Relaxed structures from a DFT study of Co on La's site in La2O3 (P-3m1)

They can include metastable forms and reference structures, such as a clean host or a free molecule. Learned potentials proposed many of the starting structures, and made any amorphous part.

A periodic cell (CoLa47O72, charge -1, net moment 3 μB), relaxed in HSE06:
120
Lattice="0 13.6321 0 11.8057 -6.816 0 0 -6.816 -12.254" pbc="T T T"
O 4.218 -6.981 -12.163
O 7.9 -6.846 -12.218
O 9.823 -3.432 -12.239
O 1.969 -3.038 -12.181
O 11.526 -0.165 -12.163
O 7.845 -0.03 -12.218
O 0.024 0.058 -12.245
O 3.914 0.058 -12.245
O 5.921 3.384 -12.239
La 9.841 -7.95 -10.752
La 0 -4.531 -10.786
La 3.939 -4.531 -10.786
La 5.903 -1.134 -10.752
La 1.969 5.718 -10.809
La 5.906 -7.956 -10.745
La 7.875 -4.58 -10.743
La 11.787 -4.527 -10.738
La 1.969 -1.11 -10.742
La 9.839 -1.14 -10.745
La 7.869 2.236 -10.743
La 3.957 2.289 -10.738
O 1.969 -5.644 -10.164
O 7.915 -9.142 -10.105
O 11.787 -9.08 -10.063
O 5.904 -5.655 -10.059
O 9.848 -5.686 -10.076
O 3.957 -2.264 -10.063
O 7.83 -2.326 -10.104
O 5.896 1.13 -10.077
O 1.969 1.222 -10.07
O 9.84 1.161 -10.059
O 0.031 4.533 -10.065
O 3.907 4.533 -10.065
O 1.969 5.752 -8.363
O 5.917 -7.952 -8.277
O 9.802 -7.963 -8.326
O 7.873 -4.564 -8.287
O 0.006 -4.542 -8.317
O 3.933 -4.542 -8.318
O 11.8 -4.542 -8.263
O 1.969 -1.097 -8.255
O 5.942 -1.147 -8.326
O 9.827 -1.136 -8.277
O 3.944 2.274 -8.263
O 7.871 2.252 -8.287
La 11.786 -9.07 -7.663
La 5.892 -5.675 -7.653
La 3.958 -2.254 -7.663
La 7.878 -2.299 -7.659
La 9.852 1.141 -7.653
La 7.866 4.517 -7.659
La 0.038 4.573 -7.669
La 3.9 4.573 -7.669
La 1.969 7.988 -7.676
La 9.84 -5.71 -7.64
La 5.904 1.106 -7.64
La 1.969 1.169 -7.647
O 11.669 -6.877 -6.189
O 4.075 -0.061 -6.189
O 1.969 3.57 -6.234
O 7.893 -6.824 -6.078
O 1.969 -3.394 -6.126
O 5.901 -3.401 -6.12
O 9.827 -3.425 -6.091
O 7.851 -0.008 -6.078
O 5.917 3.391 -6.091
O 9.843 3.415 -6.12
O 0.017 6.826 -6.12
O 3.921 6.826 -6.12
La 11.767 -4.521 -4.682
La 1.969 -1.159 -4.69
La 3.977 2.295 -4.682
La 9.826 -7.955 -4.626
La 7.887 -4.561 -4.588
La 3.941 -4.524 -4.599
La 5.918 -1.139 -4.626
La 9.844 -1.141 -4.595
La 7.858 2.255 -4.588
La 11.803 2.292 -4.599
La 1.969 5.709 -4.638
La 5.9 5.675 -4.595
O 1.969 1.151 -4.4
O 3.907 -2.246 -3.961
O 0.007 4.519 -3.965
O 3.932 4.519 -3.966
O 1.969 7.99 -3.96
O 0.031 11.386 -3.961
O 9.874 -5.667 -3.941
O 7.893 -2.291 -3.942
O 5.87 1.149 -3.941
O 9.843 1.135 -3.943
O 7.851 4.525 -3.942
O 5.901 7.952 -3.943
Co 1.969 1.144 -2.328
O 9.871 -1.154 -2.153
O 5.931 -1.15 -2.208
O 1.969 -0.856 -2.217
O 0.237 2.146 -2.211
O 3.701 2.146 -2.211
O 1.969 5.721 -2.231
O 5.873 5.662 -2.153
O 9.814 5.666 -2.208
O 0 9.133 -2.169
O 3.938 9.133 -2.169
O 7.906 -4.568 -2.145
O 7.839 2.248 -2.145
La 9.952 -5.7 -1.522
La 7.885 -2.283 -1.524
La 3.899 -2.171 -1.531
La 5.792 1.116 -1.522
La 9.85 1.141 -1.513
La 0.08 4.473 -1.532
La 3.859 4.473 -1.531
La 7.859 4.533 -1.524
La 1.969 7.978 -1.53
La 5.895 7.957 -1.513
La 0.04 11.461 -1.531
O 9.976 -3.48 -0.065
O 5.768 3.336 -0.065
O 1.969 10.38 -0.087

A periodic cell (CoLa47O72, charge -1, net moment 3 μB), relaxed in HSE06:
120
Lattice="0 13.6321 0 11.8057 -6.816 0 0 -6.816 -12.254" pbc="T T T"
O 7.854 -6.798 -12.252
O 9.892 -10.243 -12.233
O 3.913 0.039 -12.247
O 7.823 -0.025 -12.216
O 0.02 0.096 -12.248
O 2.018 -3.076 -12.142
O 11.603 -0.188 -12.122
La 11.801 -11.325 -10.784
La 5.894 -7.957 -10.757
La 9.833 -7.964 -10.764
La 3.898 -4.474 -10.776
La 5.926 -1.123 -10.751
La 1.904 5.739 -10.802
La 7.868 -4.579 -10.74
La 11.79 -4.552 -10.71
La 1.981 -1.098 -10.718
La 9.855 -1.146 -10.738
La 7.884 2.242 -10.746
La 3.928 2.279 -10.715
O 7.836 -9.109 -10.146
O 11.796 -9.053 -10.075
O 5.858 -5.682 -10.126
O 9.838 -5.693 -10.074
O 1.953 -5.618 -10.14
O 7.856 -2.33 -10.114
O 1.967 1.212 -10.057
O 5.894 1.15 -10.084
O 9.842 1.156 -10.075
O 3.902 4.569 -10.131
O 3.966 -2.232 -10.045
O 0.02 4.509 -10.043
O 9.769 -7.99 -8.375
O 5.979 -1.141 -8.35
O 1.953 5.776 -8.39
O 11.801 -11.337 -8.33
O 5.9 -7.949 -8.341
O 7.848 -4.576 -8.309
O 3.932 -4.525 -8.311
O 9.831 -1.131 -8.279
O 7.885 2.271 -8.303
O 11.8 -4.559 -8.213
O 1.983 -1.076 -8.211
O 3.931 2.279 -8.241
La 11.777 -9.044 -7.657
La 5.879 -5.686 -7.672
La 7.89 -2.308 -7.661
La 9.861 1.142 -7.655
La 7.839 4.537 -7.669
La 3.874 4.59 -7.684
La 1.951 8.002 -7.683
La 9.827 -5.737 -7.627
La 3.987 -2.232 -7.644
La 5.915 1.107 -7.642
La 1.958 1.179 -7.553
La 0.043 4.572 -7.64
O 2.003 3.712 -6.274
O 11.542 -6.98 -6.231
O 4.225 -0.126 -6.181
O 0.018 6.864 -6.155
O 7.852 -6.866 -6.14
O 1.973 -3.376 -6.096
O 5.921 -3.401 -6.125
O 9.791 -3.42 -6.078
O 7.871 0.006 -6.077
O 5.917 3.399 -6.088
O 9.844 3.415 -6.098
O 3.948 6.819 -6.14
O 1.974 1.148 -4.84
La 1.997 -1.161 -4.651
La 3.986 2.289 -4.661
La 9.838 -7.976 -4.625
La 3.95 -4.547 -4.625
La 7.882 -4.547 -4.596
La 11.761 -4.525 -4.584
La 5.927 -1.129 -4.609
La 9.841 -1.131 -4.599
La 7.891 2.268 -4.608
La 1.984 5.708 -4.645
La 5.907 5.663 -4.601
La 0.018 9.117 -4.609
O 9.828 -5.707 -3.967
O 0.018 4.568 -4
O 5.916 7.94 -3.954
O 1.977 7.986 -3.973
O 3.94 -2.283 -3.934
O 7.895 -2.284 -3.92
O 9.863 1.138 -3.946
O 5.912 1.158 -3.914
O 3.937 4.508 -3.945
O 7.852 4.528 -3.934
O 0.058 11.401 -3.928
O 11.773 -4.514 -2.256
O 2.037 -0.921 -2.191
O 3.784 2.164 -2.207
O 7.893 2.271 -2.158
O 1.978 5.711 -2.218
O 5.883 5.66 -2.153
O 9.833 5.661 -2.179
O 0.015 9.132 -2.187
O 3.95 9.067 -2.198
O 7.9 -4.562 -2.14
O 5.926 -1.139 -2.143
O 9.87 -1.144 -2.144
Co 2.774 0.7 -1.584
La 9.932 -5.691 -1.535
La 3.972 -2.333 -1.52
La 7.899 -2.285 -1.516
La 5.941 1.142 -1.521
La 9.89 1.153 -1.512
La 0.066 4.489 -1.545
La 3.875 4.503 -1.519
La 7.875 4.546 -1.516
La 5.911 7.932 -1.514
La 1.964 7.963 -1.524
La 0.039 11.431 -1.513
O 3.895 0.014 -0.088
O 5.816 3.355 -0.062
O 1.986 10.303 -0.099
O 9.861 3.385 0.001
O 5.853 10.221 -0.043

A periodic cell (CoLa47O72, charge -2, net moment 2 μB), relaxed in HSE06:
120
Lattice="0 13.6321 0 11.8057 -6.816 0 0 -6.816 -12.254" pbc="T T T"
O 9.837 -10.219 -12.206
O 7.892 -6.833 -12.219
O 9.817 -3.434 -12.24
O 1.967 -3.031 -12.169
O 11.523 -0.18 -12.157
O 7.808 -0.042 -12.225
O 3.913 0.059 -12.241
O 5.914 3.386 -12.242
O 4.176 -6.958 -12.143
La 11.794 -11.329 -10.808
La 3.929 -4.529 -10.804
La 1.957 5.725 -10.823
La 9.811 -7.961 -10.739
La 5.877 -7.947 -10.738
La 7.873 -4.569 -10.733
La 11.795 -4.536 -10.725
La 1.972 -1.111 -10.731
La 5.914 -1.138 -10.742
La 9.848 -1.139 -10.737
La 3.935 2.279 -10.725
La 7.866 2.265 -10.735
O 1.952 -5.634 -10.177
O 7.868 -9.117 -10.069
O 11.782 -9.062 -10.071
O 5.898 -5.651 -10.066
O 9.844 -5.683 -10.06
O 3.958 -2.262 -10.062
O 7.845 -2.317 -10.08
O 5.889 1.133 -10.066
O 9.834 1.162 -10.073
O 0.029 4.529 -10.057
O 3.891 4.527 -10.07
O 1.962 1.206 -10.04
O 11.803 -11.341 -8.353
O 1.962 5.76 -8.374
O 9.789 -7.967 -8.315
O 5.885 -7.945 -8.284
O 7.872 -4.564 -8.281
O 3.923 -4.54 -8.335
O 11.799 -4.541 -8.252
O 1.976 -1.101 -8.251
O 5.942 -1.148 -8.314
O 9.838 -1.13 -8.273
O 3.933 2.266 -8.253
O 7.869 2.26 -8.283
La 11.787 -9.058 -7.659
La 5.885 -5.671 -7.657
La 3.956 -2.259 -7.659
La 9.858 1.149 -7.662
La 0.043 4.567 -7.653
La 3.88 4.564 -7.665
La 1.951 7.997 -7.694
La 9.846 -5.708 -7.622
La 7.887 -2.296 -7.648
La 5.899 1.111 -7.636
La 1.953 1.165 -7.601
La 7.837 4.533 -7.65
O 1.982 3.594 -6.259
O 11.674 -6.905 -6.221
O 4.081 -0.069 -6.179
O 0.023 6.882 -6.157
O 7.845 -6.846 -6.11
O 1.963 -3.408 -6.142
O 5.902 -3.424 -6.135
O 9.806 -3.412 -6.093
O 7.874 -0.012 -6.091
O 5.916 3.4 -6.105
O 9.846 3.4 -6.119
O 3.916 6.841 -6.12
La 9.821 -7.975 -4.634
La 7.87 -4.56 -4.602
La 3.939 -4.54 -4.612
La 11.756 -4.51 -4.562
La 1.983 -1.145 -4.65
La 5.908 -1.135 -4.618
La 9.829 -1.132 -4.608
La 3.973 2.278 -4.642
La 7.873 2.258 -4.604
La 1.98 5.727 -4.644
La 5.894 5.671 -4.606
La 0 9.112 -4.613
O 1.956 1.162 -4.401
O 9.819 -5.719 -3.987
O 3.938 -2.283 -3.979
O 7.89 -2.294 -3.952
O 5.919 1.139 -3.961
O 3.922 4.532 -3.976
O 7.842 4.523 -3.951
O 0.019 4.595 -4.009
O 1.965 8 -3.958
O 0.017 11.388 -3.973
O 9.848 1.139 -3.95
O 5.898 7.943 -3.948
Co 2.645 0.755 -2.309
O 7.882 -4.569 -2.156
O 11.662 -4.45 -2.239
O 5.954 -1.164 -2.195
O 9.854 -1.134 -2.162
O 1.978 -1.036 -2.208
O 3.863 2.228 -2.201
O 7.856 2.254 -2.156
O 11.799 2.32 -2.18
O 9.805 5.649 -2.211
O 1.979 5.735 -2.23
O 5.868 5.663 -2.162
O 3.943 9.114 -2.173
La 9.899 -5.707 -1.531
La 7.899 -2.294 -1.518
La 3.938 -2.21 -1.535
La 5.847 1.1 -1.527
La 9.856 1.151 -1.51
La 0.056 4.526 -1.539
La 3.861 4.501 -1.53
La 7.847 4.53 -1.52
La 5.889 7.946 -1.508
La 1.962 7.991 -1.523
La 0.019 11.442 -1.53
O 5.833 3.373 -0.023
O 0.017 6.915 -0.001
O 1.963 10.301 -0.049

A periodic cell (CoLa47O72, charge -2, net moment 2 μB), relaxed in HSE06:
120
Lattice="0 13.6321 0 11.8057 -6.816 0 0 -6.816 -12.254" pbc="T T T"
O 9.836 -3.433 -12.251
O 9.883 -10.235 -12.234
O 7.885 -6.815 -12.232
O 1.987 -3.035 -12.158
O 7.814 -0.037 -12.208
O 3.923 0.051 -12.243
O 11.554 -0.171 -12.14
La 11.804 -11.322 -10.803
La 5.879 -7.953 -10.758
La 9.82 -7.961 -10.76
La 3.928 -4.494 -10.796
La 1.939 5.738 -10.835
La 7.876 -4.57 -10.739
La 1.978 -1.1 -10.718
La 5.928 -1.138 -10.744
La 9.855 -1.135 -10.74
La 7.867 2.246 -10.74
La 0.001 2.273 -10.717
La 3.928 2.272 -10.716
O 1.968 -5.618 -10.18
O 7.849 -9.121 -10.121
O 11.791 -9.051 -10.074
O 5.883 -5.668 -10.095
O 9.85 -5.688 -10.071
O 7.866 -2.323 -10.089
O 3.961 -2.247 -10.051
O 5.89 1.138 -10.064
O 1.966 1.206 -10.057
O 9.841 1.167 -10.073
O 0.033 4.525 -10.064
O 3.897 4.541 -10.105
O 9.765 -7.987 -8.37
O 1.966 5.788 -8.42
O 5.893 -7.95 -8.317
O 7.861 -4.57 -8.295
O 0.007 -4.521 -8.35
O 3.936 -4.531 -8.326
O 5.972 -1.154 -8.336
O 9.839 -1.123 -8.278
O 7.876 2.263 -8.29
O 1.983 -1.081 -8.215
O 0.003 2.269 -8.222
O 3.925 2.267 -8.229
La 11.778 -9.042 -7.657
La 5.886 -5.683 -7.666
La 7.899 -2.302 -7.656
La 9.867 1.153 -7.661
La 7.837 4.533 -7.67
La 0.06 4.585 -7.659
La 3.869 4.578 -7.676
La 1.959 8.003 -7.7
La 9.839 -5.733 -7.634
La 3.976 -2.242 -7.642
La 5.905 1.102 -7.629
La 1.954 1.173 -7.537
O 11.529 -6.979 -6.256
O 1.98 3.75 -6.294
O 4.215 -0.137 -6.176
O 0.036 6.886 -6.171
O 7.844 -6.865 -6.134
O 1.983 -3.383 -6.106
O 5.92 -3.423 -6.124
O 9.815 -3.421 -6.08
O 7.886 -0.01 -6.082
O 5.915 3.383 -6.077
O 9.853 3.409 -6.119
O 3.931 6.825 -6.135
O 1.944 1.172 -4.907
La 1.991 5.722 -4.651
La 9.831 -7.98 -4.637
La 7.876 -4.565 -4.604
La 3.949 -4.543 -4.616
La 11.737 -4.497 -4.601
La 2.011 -1.143 -4.608
La 5.936 -1.145 -4.612
La 9.841 -1.127 -4.608
La 3.985 2.256 -4.601
La 7.884 2.26 -4.604
La 5.899 5.652 -4.603
La 0.022 9.121 -4.615
O 9.823 -5.719 -3.987
O 3.955 -2.287 -3.951
O 9.867 1.142 -3.954
O 3.929 4.506 -3.956
O 0.024 4.595 -4.011
O 5.908 7.93 -3.954
O 1.976 8 -3.965
O 0.044 11.4 -3.952
O 7.919 -2.307 -3.942
O 5.934 1.134 -3.931
O 7.847 4.52 -3.944
O 11.708 -4.47 -2.287
O 7.897 -4.58 -2.151
O 5.984 -1.178 -2.177
O 9.872 -1.136 -2.156
O 2.001 -1.024 -2.19
O 3.866 2.206 -2.179
O 7.887 2.263 -2.158
O 1.988 5.726 -2.225
O 5.879 5.654 -2.158
O 9.822 5.654 -2.194
O 0.011 9.136 -2.188
O 3.954 9.084 -2.187
Co 2.89 0.615 -1.787
La 9.932 -5.699 -1.543
La 3.976 -2.264 -1.522
La 7.922 -2.308 -1.52
La 5.912 1.092 -1.514
La 9.883 1.154 -1.512
La 0.072 4.508 -1.55
La 3.87 4.499 -1.521
La 7.867 4.532 -1.518
La 5.9 7.933 -1.511
La 1.97 7.98 -1.521
La 0.033 11.433 -1.522
O 1.973 10.281 -0.06
O 4.113 -0.111 -0.009
O 5.852 3.379 -0.009
O 0.021 6.919 -0.004
O 5.894 10.192 -0.014
